Calculated properties

DFT-PBE gives trigonal YIn2N3 in P-3m1 (remark: without LO-TO splitting) a highest phonon wavenumber at q = 0 (without LO–TO splitting) of 546 cm-1.
DFT-PBE gives Cr3SiO8 in Pmmm a net spin moment of 0.5 μB per atom.